Calculated properties

[r2SCAN meta-GGA] (211) Heusler LuPd2In surface (Fm-3m, no. 225): WF = 3.7 eV
[r2SCAN meta-GGA] (111) Zr4NbGa3 surface (I4/mcm, no. 140): WF = 3.9 eV